the reaction IrH(PF3)4(g) + 1/2 Si2Cl6(g) + H2(g) → IrSi(s) + 4 PF3(g) + 3 HCl(g) was studied in ωB97M-V with measured sublimation enthalpies and rev-vdW-DF2's formation energy of the solid (remark: this method missed its lab check), where its ΔH_rxn(298 K) equals 3.23 eV.
Within transition-state theory on HSE06-D3(BJ)//r2SCAN+rVV10, the reaction O-H* + Hf(OiPr)4 → O-Hf(OiPr)3* + iPrOH (Hf(OiPr)4 = tetraisopropoxohafnium) at a full inhibitor layer of bis(dimethylamino)dimethylsilane (bound by SiMe2(NMe2)2 + H* → SiC4H12N* + C2H7N; 2.1 per nm²), less one molecule per cell, on amorphous SiO2 with 4.1 OH per nm² (1.45 nm² cell, gas at 10 Pa) (remark: not checked against measurements; an unconfirmed saddle; crowded by its periodic images; one patch of a glass that a learned potential made; the reference layer relaxed to a lower form; the separated products may be too high; the slab has a lower form; with estimated vibrations) is found to have a log10(net TOF / s⁻¹) at 150 °C, without competing reactions of 4.1, a log10(net TOF / s⁻¹) at 250 °C, without competing reactions of 4.0 and a log10(net TOF / s⁻¹) at 350 °C, without competing reactions of 3.4.
Within r2SCAN+rVV10, the etch step PF3(g) → F (on 1 Ti) + PF2 (on 1 O and 1 Ti) (PF3 breaking its P-F bond) on anatase TiO2 (101) surface without adsorbates (computational cell spanning 1.16 nm² in the surface plane) is found to have a fluorine–phosphorus separation in the transition state for the bond that breaks of 1.92 Å.
Within optB88-vdW//r2SCAN+rVV10, (tert-butylimido)tris(dimethylamido)tantalum adsorbed on a full inhibitor layer of (dimethylamino)trimethylsilane (bound by SiMe3(NMe2) → SiC5H14N* + ½ H2; 1.9 per nm²) on pristine Ru(0001) (cell footprint 1.57 nm²) (remark: not checked against measurements) is found to have a molecular adsorption energy, E(surface + molecule) − E(surface) − E(molecule) of -0.66 eV.
NiAs-type PtSb [#194] was studied in r2SCAN + Boltzmann transport with electron-phonon scattering (remark: this method missed its lab check), where its ρa(295 K), phonon-limited equals 16.9 μΩ cm, its electrical resistivity due to phonon scattering at 295 K, current along c equals 20.8 μΩ cm, its electron-phonon resistivity ρe-ph at 295 K (inverse of the orientationally averaged conductivity) equals 18.1 μΩ cm and its electron mean free path λ at 295 K, from the ρλ product and the phonon-limited resistivity equals 5.98 nm.
Within LAK on r2SCAN geometries, an O atom (bonded to 3 In; 2.97 Å from the defect) at interstitial H (charge -1; as H on metal; nearest metals In at 1.9 Å, In at 2.0 Å, In at 2.7 Å, In at 2.9 Å and In at 3.4 Å) in a-InZnO (In:Zn = 5:1) (remark: such values missed their lab check; a learned potential made the glass; usually not the lowest form at this charge; includes a lasting rearrangement of the glass) is found to have a ¹⁷O quadrupole coupling C_Q (eQV_zz/h) of 4.23 MHz.
the reaction Mo(acac)* + O* → Mo(CH3C(O)CHC(CH2)O)* + OH* on Mo(111) (acac: acetylacetonate) was studied in r2SCAN+rVV10//rev-vdW-DF2 (remark: the same calculation in rev-vdW-DF2 missed its lab check), where its reaction barrier referenced to the separately adsorbed reactants equals 0.82 eV.
The etch step *Ga + *OH + HF(g) + H2O(g) → *Ga-F + H2O(g) + H2O(g) (HF turning OH into H2O, with H2O as the proton's relay) on GaAs(110), with one OH on each top Ga and one H on each top As (simulation cell with a 1.35 nm² cross-section parallel to the surface) was studied in HSE06-D3(BJ)//r2SCAN+rVV10 (remark: not checked against measurements; a better way to the gas may need less; the surface is metastable, as it has a lower form), where its energy to desorb both gaseous products equals 1.44 eV.